Calculated properties

Calculations on AgNY<sub>3</sub>(210) (Pm-3m) with r2SCAN yield a surface energy of 1.2 J/m2.
With r2SCAN+U, we obtain for strontium orthogermanate(001) (I4/mmm) a surface energy of 0.7 J/m2.
With r2SCAN, we obtain for AgAl<sub>4</sub>InSe<sub>8</sub>(100) (C2) a surface energy of 0.5 J/m2.
With r2SCAN, we obtain for Mn<sub>2</sub>Pd<sub>3</sub>Sn(11-2) (C2/m) a surface energy of 1.3 J/m2.
With r2SCAN, we obtain for Fe<sub>5</sub>Ga<sub>2</sub>Si(010) (C2/m) a surface energy of 1.7 J/m2.
Calculations on the (120) surface of orthorhombic ZnGeN2 (Pna21) with r2SCAN+rVV10 yield a surface energy of 2.1 J/m2.
With r2SCAN, we obtain for the (111) surface of CaMg8Hg3Se12 (P1) a surface energy of 0.6 J/m2.
Calculations on BaCuP(10-11) (P6<sub>3</sub>/mmc) with r2SCAN yield a surface energy of 0.7 J/m2.